orthorhombic aluminium tetraoxycarbide [No. 36], uniaxial [001] strain of +2.25%; hybrid DFT (HSE06); computed band gap 5.04 eV
rhombohedral magnesium zirconium nitride MgZrN2 [No. 166], P = 15 GPa; sX-LDA; computed band gap 1.61 eV
SrRu2O6 [P-31m]; PBEsol+DMFT; largest lasting moment of a d shell in the paramagnet 0.807 μB; largest instantaneous moment of a d shell 1.861 μB; mass enhancement of the quasiparticles 1.966
cubic Mn-Co-Al compound Mn2CoAl [No. 216], +1.5% [110]/[001] shear strain; CHGNet 0.3.0 (machine-learned potential); lowest optical phonon at the zone centre (negative if imaginary) 138.0 cm⁻¹
Al2SnSe [I-42d], +1% biaxial strain in the (110) plane; DFT (r2SCAN); strain normal to the (110) plane -0.556 %
tetragonal copper niobium antimonide CuNb2Sb3 [No. 115]; hybrid DFT (HSE06) (remark: doubtful: it includes the strain energy of another functional's geometry); formation energy -0.28 eV/atom
Y3PdAg2 [P4/mmm], at 1 GPa; hybrid DFT (HSE06) (remark: without LO-TO splitting); highest zone-center phonon 159 cm-1
NiAl2 [P-62m], on the lattice of IrAl2; DFT (r2SCAN); density of states within about 0.2 eV of the Fermi level 0.376 states/eV per atom
hexagonal Mg-Co-Sn compound Mg2CoSn [No. 194], uniaxial [11-20] strain of +2%; v2-sregTM; density of states within about 0.2 eV of the Fermi level 0.595 states/eV per atom
tetragonal beryllium monoxide [No. 136], uniaxial [110] strain of -1%; PET-MAD-S 1.6 (machine-learned potential); lowest optical phonon at the zone centre (negative if imaginary) 176.8 cm⁻¹
SrCaAsBr [R3m]; PET-MAD-S 1.6+D3(BJ) (machine-learned potential); bulk modulus 33 GPa
orthorhombic Mo-V compound MoV5 [No. 65]; DFT (r2SCAN); electron-phonon coupling constant λ 0.972; electrons' mean free path at 300 K 2.353 nm
orthorhombic Sc-Ti-Ag compound ScTiAg2 [No. 51]; SevenNet-l3i5 (machine-learned potential) (remark: doubtful: it relaxed to a cell whose proportions differ from the given one's by over 8%); volume 19.0 Å³/atom
orthorhombic calcium lanthanum ruthenium phosphide CaLaRu4P4 [No. 65]; DFT-PBEsol (remark: doubtful: it relaxed to a cell whose proportions differ from the given one's by over 8%); bulk modulus 124 GPa
rhombohedral Cu-Zn compound CuZn5 [No. 155]; DFT (LDA); computed band gap 0.00 eV
tetragonal lithium manganese gallium oxide LiMn2GaO4 [No. 121]; HISS (remark: not the ground state); electron effective mass 0.37 m_e
trigonal Zr-Ta-Rh compound ZrTa2Rh9 [No. 164], uniaxial [11-20] strain of +2%; DFT-PBEsol; density of states within about 0.4 eV of the Fermi level 0.701 states/eV per atom; energy relative to the unstrained cell 7.092 meV/atom; uniaxial stress, positive in tension 7.551 GPa
tetragonal La-Zn-Cd compound La3ZnCd2 [No. 123]; hybrid DFT (HSE06); density of states within about 0.2 eV of the Fermi level 0.905 states/eV per atom; shear modulus (Hill average) 23.85 GPa; Young's modulus (Hill average) 60.79 GPa; elastic constant C11 63.27 GPa; elastic constant C12 37.71 GPa; elastic constant C13 34.60 GPa
rhombohedral tin titanium selenide SnTi2Se6 [No. 148]; rSCAN; density of states within about 0.4 eV of the Fermi level 0.267 states/eV per atom
BAl3N2P2 [P3m1]; DFT (r2SCAN); density 2.647 g/cm³; mean distance to the nearest neighbour 1.925 Å; lattice constant a 3.501 Å; lattice constant c 10.74 Å; mean distance from the B site to its 4 nearest neighbours 1.899 Å
triclinic NaLa2TaS4O2 [No. 1]; DFT (r2SCAN) (remark: without LO-TO splitting); highest zone-center phonon 647 cm-1
CaTi2Ir3 [P4/mmm]; SevenNet-0 (machine-learned potential); formation energy -0.77 eV/atom
rhombohedral strontium scandium oxide Sr3Sc4O9 [No. 166]; DFT-PBEsol; hole mass (harmonic mean over directions) 1.245 m_e; shear modulus (Hill average) 61.73 GPa; Young's modulus (Hill average) 159.6 GPa; elastic constant C11 230.1 GPa; elastic constant C12 79.08 GPa; elastic constant C13 62.00 GPa
orthorhombic zirconium vanadium carbide Zr2VC3 [No. 71]; MS-B86bl; formation energy -0.64 eV/atom
rhombohedral Ba4TeSe3 [No. 166]; DFT (r2SCAN); computed smallest direct gap 2.346 eV
orthorhombic vanadium platinum silicide V2PtSi2 [No. 71], cell parameters taken from V2NiSi2; DFT-PBEsol (remark: without LO-TO splitting); highest zone-center phonon 687 cm-1
trigonal SnSi5C6 [No. 156]; r²SCAN+D3(BJ); computed band gap 1.08 eV
trigonal tantalum niobium molybdenum carbide TaNb3Mo2C3 [No. 156]; DFT (LDA) (remark: doubtful: it includes the strain energy of another functional's geometry); formation energy -0.46 eV/atom
rhombohedral cesium potassium sulfide CsKS [No. 166]; DFT-PBEsol; lowest optical phonon at the zone centre (negative if imaginary) 47.42 cm⁻¹; mean electronic relative permittivity 3.448; mean lattice thermal conductivity at 300 K 0.944 W/(m K); lattice thermal conductivity across the c axis at 300 K 0.980 W/(m K); lattice thermal conductivity along the c axis at 300 K 0.873 W/(m K); mean lattice thermal conductivity at 300 K with a single isotope of each element 0.945 W/(m K)
tetragonal La-Ag-Al compound LaAg2Al2 [No. 139], P = 1.5 GPa; DFT-PBEsol; density of states within about 0.2 eV of the Fermi level 0.632 states/eV per atom
rhombohedral zinc silicon diarsenide [No. 160]; DFT-PBEsol; volume 21.6 Å³/atom
Ga2AlB2N5 [Cm]; DFT-PBEsol; formation energy -0.81 eV/atom